Calculated properties

r2SCAN predicts that chalcopyrite TlCuS2 [I-42d] has a DOS-weighted average of E − E_F over occupied S 3p states of -3.84 eV.
r²SCAN+rVV10 predicts that La4BiPTe2 [P2/m] has a DOS-weighted average of E − E_F over occupied Bi 6p states of -2.26 eV, an electron occupation of the 3p subshell per phosphorus atom of 3.8, a DOS-weighted average of E − E_F over occupied P 3p states of -2.67 eV, an electron occupation of the 5s subshell per tellurium atom of 1.6, a DOS-weighted average of E − E_F over occupied Te 5s states of -11.90 eV and an electron occupation of the 5p subshell per tellurium atom of 4.4.
r2SCAN predicts that Na3Mn2InSe6 [C2/m] has a DOS-weighted average of E − E_F over occupied Se 4p states of -2.62 eV.
r2SCAN gives Na3PaZr2Se6 [P-1] a DOS-weighted average of E − E_F over occupied Se 4p states of -3.94 eV.
r²SCAN+rVV10 gives SrLa5Bi6 [C2/m] a DOS-weighted average of E − E_F over occupied Bi 6p states of -1.20 eV.
r²SCAN+rVV10 predicts that SrSnTe3 [Pnma] has a DOS-weighted average of E − E_F over occupied Te 5p states of -2.23 eV.
r²SCAN+rVV10 predicts that In4SbAs3 [P-43m] has a DOS-weighted average of E − E_F over occupied Sb 5p states of -2.34 eV, an electron occupation of the 4s subshell per arsenic atom of 1.5, a DOS-weighted average of E − E_F over occupied As 4s states of -10.74 eV, an electron occupation of the 4p subshell per arsenic atom of 3.7 and a DOS-weighted average of E − E_F over occupied As 4p states of -2.67 eV.
r2SCAN predicts that Cu2GeTeSe2 [Imm2] has a DOS-weighted average of E − E_F over occupied Te 5s states of -12.27 eV, an electron occupation of the 5p subshell per tellurium atom of 4.3, a DOS-weighted average of E − E_F over occupied Te 5p states of -3.91 eV, an electron occupation of the 4p subshell per selenium atom of 4.7 and a DOS-weighted average of E − E_F over occupied Se 4p states of -4.03 eV.
r²SCAN+rVV10 predicts that La6SbP2Se3 [C2/m] has a DOS-weighted average of E − E_F over occupied Sb 5p states of -2.31 eV, an electron occupation of the 3p subshell per phosphorus atom of 3.8, a DOS-weighted average of E − E_F over occupied P 3p states of -2.65 eV, an electron occupation of the 4p subshell per selenium atom of 4.5 and a DOS-weighted average of E − E_F over occupied Se 4p states of -4.14 eV.
r²SCAN+rVV10 predicts that Ca3YSc3Te8 [R-3m] has a DOS-weighted average of E − E_F over occupied Te 5p states of -3.74 eV.
r²SCAN+rVV10 predicts that La2ScZrSb4 [P2/m] has a DOS-weighted average of E − E_F over occupied Zr 4d states of -2.58 eV, an electron occupation of the 5s subshell per antimony atom of 1.5, a DOS-weighted average of E − E_F over occupied Sb 5s states of -9.40 eV, an electron occupation of the 5p subshell per antimony atom of 3.8 and a DOS-weighted average of E − E_F over occupied Sb 5p states of -2.64 eV.
r2SCAN predicts that Y4SbPS2 [P2/m] has a DOS-weighted average of E − E_F over occupied P 3p states of -3.30 eV, an electron occupation of the 3p subshell per sulfur atom of 4.7 and a DOS-weighted average of E − E_F over occupied S 3p states of -5.16 eV.